DFT results

[DFT-PBEsol] CoFe2Sn in F-43m, #216 (remark: without LO-TO splitting): highest zone-center phonon frequency = 251 cm-1
[MACE-MPA-0+D3(BJ) (machine-learned potential)] Ag7O6Ta in R3, #146 (remark: without LO-TO splitting): highest zone-center phonon frequency = 668 cm-1
[SevenNet-l3i5 (machine-learned potential)] Co4FeMn3 in Im-3m, #229 (remark: without LO-TO splitting): highest zone-center phonon frequency = 337 cm-1
[DFT-PBEsol] B2NiTi2 in P4/mbm, #127 (remark: without LO-TO splitting): highest zone-center phonon frequency = 703 cm-1